[hybrid DFT (HSE06)] C replacing O near the interface of an amorphous SiO2 layer on amorphous InGaZnO4, d_int = 1.7 Å (in a-InGaZnO4, from interface #1) (remark: one site in one model; one charge is only metastable; the glass itself may hold the carrier; includes a wider rearrangement of the stack; an unsure charge correction; its depth differs with its charge; this method missed its lab check): (+6/+4) charge transition level above the a-InGaZnO4 VBM = 2.69 eV